First-principles data

* RuCoPtNi (P4mm), (110) face, film thickness 5.6 Å: DFT-PBEsol mean distance to the closest neighbouring atom 2.491 Å, separation of the film's two opposite outermost atomic planes 3.766 Å, minimum atomic pair distance r_min 2.436 Å
* Ge2STe (R3m), (11-20) face, film thickness 6.0 Å: DFT-PBEsol mean distance to the closest neighbouring atom 2.483 Å, separation of the film's two opposite outermost atomic planes 4.164 Å, minimum atomic pair distance r_min 2.216 Å
* MgZnO2 (R3m), (11-20) face, film thickness 6.5 Å: DFT-r2SCAN mean distance to the closest neighbouring atom 1.900 Å, separation of the film's two opposite outermost atomic planes 4.840 Å, minimum atomic pair distance r_min 1.849 Å
* Mg3Ru2 (P4132), (001) face, film thickness 5.2 Å: DFT-PBE mean distance to the closest neighbouring atom 2.622 Å, separation of the film's two opposite outermost atomic planes 4.806 Å, minimum atomic pair distance r_min 2.406 Å
* RuCoNi (P3m1), (11-20) face, film thickness 5.1 Å: DFT-PBEsol mean distance to the closest neighbouring atom 2.378 Å, separation of the film's two opposite outermost atomic planes 3.650 Å, minimum atomic pair distance r_min 2.341 Å
* BaPtSi, (001) thin film, approximately 10 Å thick, indexed in the ordered unit cell, with Ge on the outermost Pt sites: DFT-PBEsol mean distance to the closest neighbouring atom 2.634 Å, thickness between the outermost atoms 8.805 Å, nearest-neighbour separation between a substitutional atom and the host film 2.366 Å
* alpha-ThSi2-type lanthanum disilicide, (100) face, film thickness 4.3 Å: DFT-PBE mean distance to the closest neighbouring atom 2.575 Å, separation of the film's two opposite outermost atomic planes 2.759 Å, minimum atomic pair distance r_min 2.374 Å
* ReFe3 (P63/mmc), (0001) surface, 6.1 Å film: DFT-PBE (remark: doubtful) mean distance to the closest neighbouring atom 2.500 Å, separation of the film's two opposite outermost atomic planes 4.151 Å, minimum atomic pair distance r_min 2.448 Å
* Pt2Mo-type VNi2, (010) face, film thickness 3.5 Å: DFT-PBEsol mean distance to the closest neighbouring atom 2.383 Å, separation of the film's two opposite outermost atomic planes 1.727 Å, minimum atomic pair distance r_min 2.383 Å
* NbSiC2 (R3m), (11-20) face, film thickness 4.8 Å: DFT-PBEsol mean distance to the closest neighbouring atom 1.885 Å, separation of the film's two opposite outermost atomic planes 3.332 Å, minimum atomic pair distance r_min 1.816 Å
* hafnium carbide (HfC), (001) thin film, t ≈ 12 Å, outermost Hf atoms replaced with Ti: DFT-PBE mean distance to the closest neighbouring atom 2.202 Å, thickness between the outermost atoms 9.143 Å, nearest-neighbour separation between a substitutional atom and the host film 2.086 Å
* GeSiN2O (Cm), (010) face, film thickness 8.9 Å: DFT-PBEsol mean distance to the closest neighbouring atom 1.691 Å, separation of the film's two opposite outermost atomic planes 8.566 Å, minimum atomic pair distance r_min 1.625 Å
* WMo (Cmmm), (100) face, film thickness 4.8 Å: DFT-PBE mean distance to the closest neighbouring atom 2.666 Å, separation of the film's two opposite outermost atomic planes 3.008 Å, minimum atomic pair distance r_min 2.649 Å
* MgCdS2 (P3m1), (11-20) face, film thickness 4.1 Å: DFT-PBE mean distance to the closest neighbouring atom 2.409 Å, separation of the film's two opposite outermost atomic planes 2.489 Å, minimum atomic pair distance r_min 2.380 Å
* 6R-tantalum disulfide (R3m), nanosheet, 3-layer: PBE+D3(BJ) mean distance to the closest neighbouring atom 2.466 Å, thickness between the outermost atoms 14.71 Å, mean layer spacing 5.803 Å
* AgAu2 (Immm), (010) face, film thickness 8.2 Å: DFT-PBEsol mean distance to the closest neighbouring atom 2.836 Å, separation of the film's two opposite outermost atomic planes 6.056 Å, minimum atomic pair distance r_min 2.819 Å